Within r2SCAN+U, Mg2WO6 (C2/c) is found to have a shear modulus μ of 48 GPa and a Young's modulus of 126 GPa.
Within r2SCAN+U, orthorhombic Fe4 O13 Sr6 (Cmmm) is found to have a shear modulus μ of 75 GPa and a Young's modulus of 189 GPa.
Within r2SCAN meta-GGA, orthorhombic Sb1 Sc2 Sr1 W4 (Cmcm) is found to have a shear modulus μ of 54 GPa and a Young's modulus of 136 GPa.
orthorhombic ordered Ba<sub>0.5</sub>Sr<sub>0.5</sub>Ge<sub>0.5</sub>Si<sub>1.5</sub> (Pnma) was studied in r2SCAN meta-GGA, where its shear modulus μ equals 24 GPa and its Young's modulus equals 60 GPa.
trigonal Ba1 O6 Ru2 (P-31m) was studied in r2SCAN meta-GGA, where its shear modulus μ equals 38 GPa and its Young's modulus equals 100 GPa.
orthorhombic Ir1 Pd2 Te3 (Pnma) was studied in r2SCAN meta-GGA, where its shear modulus μ equals 22 GPa and its Young's modulus equals 61 GPa.
Within r2SCAN+rVV10, Ca5Ag3 (I4/mcm) is found to have a shear modulus μ of 14 GPa and a Young's modulus of 36 GPa.
trigonal Ba2 Cl2 K1 P1 (P-3m1) was studied in r2SCAN+rVV10, where its shear modulus μ equals 16 GPa and its Young's modulus equals 39 GPa.
chalcopyrite Ga<sub>0.5</sub>Al<sub>0.5</sub>N was studied in r2SCAN meta-GGA, where its shear modulus μ equals 122 GPa and its Young's modulus equals 304 GPa.
Within r2SCAN meta-GGA, orthorhombic Na1 Pt1 Rh1 Si1 (Cmcm) is found to have a shear modulus μ of 37 GPa and a Young's modulus of 100 GPa.
Within r2SCAN+rVV10, orthorhombic F1 I6 Nb3 (Cmce) is found to have a shear modulus μ of 7 GPa and a Young's modulus of 19 GPa.
KBa5SiAsO2 (Pmc21) was studied in r2SCAN+rVV10, where its shear modulus μ equals 22 GPa and its Young's modulus equals 56 GPa.
MgRu3Os3Al2Si7 (P-1) was studied in r2SCAN+rVV10, where its shear modulus μ equals 126 GPa and its Young's modulus equals 315 GPa.
orthorhombic O16 Rb9 Sc8 (Cmmm) was studied in r2SCAN+rVV10, where its shear modulus μ equals 17 GPa and its Young's modulus equals 42 GPa.
Within r2SCAN meta-GGA, Ca4NiGe3 (C2/m) is found to have a shear modulus μ of 29 GPa and a Young's modulus of 73 GPa.
tetragonal Ca4 Co8 Ga1 Ge7 K1 (I4mm) was studied in r2SCAN+rVV10, where its shear modulus μ equals 32 GPa and its Young's modulus equals 75 GPa.